Computed values

We ran DFT (r2SCAN) on Y8Co4PdSi4H3I7 (space group No. 8) and found that its E_form is -0.9 eV/atom.

We ran hybrid DFT (HSE06) on AgBi2SbO4(TeO3)2 (space group No. 2) and found that its volume per atom is 15 Å³ per atom.

When a (100)-oriented surface of intermetallic TaNbIr (space group No. 65) is calculated with DFT (r2SCAN) (remark: on (100), C next to Nb, H to Ir), the E_ads(dissociated CH4, adjacent fragments, r2SCAN) is -0.48 eV.

When lanthanum manganese iridium oxide (La16MnIr15O48) (space group No. 2) is calculated with DFT (r2SCAN) (remark: the magnetic order is undecided), the total magnetic moment per atom is 0.1 μ_B/atom.

We ran DFT (r2SCAN) on yttrium zirconium tin antimonide (Y3Zr2Sn2Sb) (space group No. 63) and found that its compression modulus is 84 GPa.

We ran hybrid DFT (HSE06) on RbGeON (space group No. 46) and found that its volume per atom is 16 Å³ per atom.

When K3Ta(O2)4 (space group I-42m) is calculated with PBE0, the volume per atom is 16 Å³ per atom.

When Cr3SbO6 (space group P2/c) is calculated with r2SCAN+U, the compression modulus is 145 GPa.

We ran r2SCAN+rVV10 on MoSb11As12Te36 (space group No. 6) and found that its density ρ is 6.15 g/cc, its energy above the convex hull of competing phases is 29 meV atom⁻¹, its atomization energy per atom is 2.78 eV/atom and its total density of states (TDOS) at EF is 0.00 per eV per atom.

When Ti22Ta2O49 (space group Pm) is calculated with r2SCAN+U, the volume per atom is 11 Å³ per atom.

We ran DFT (r2SCAN) on Tl4RhRu3O14 (space group Pmna) and found that its rigidity modulus is 81 GPa and its elastic modulus is 210 GPa.

We ran DFT (r2SCAN) on the (311) surface of Zr6AlGe (space group Fm-3m) and found that its surface energy γ is 1.8 J/m².

We ran DFT (r2SCAN) on a (001)-oriented surface of thallium copper sulfide (TlCu4S3) (space group No. 123) and found that its electron work function is 3.6 eV.

When ruthenium monosilicide (space group No. 62) is calculated with DFT-PBEsol, the rigidity modulus is 111 GPa and the elastic modulus is 289 GPa.

When Hf3SbS (space group No. 129) is calculated with r2SCAN+D4, the density ρ is 11.16 g/cc, the energy above the convex hull of competing phases is 214 meV atom⁻¹ and the total density of states (TDOS) at EF is 0.55 per eV per atom.

We ran DFT (r2SCAN) on GaSiCN (space group No. 26) and found that its volume per atom is 11 Å³ per atom.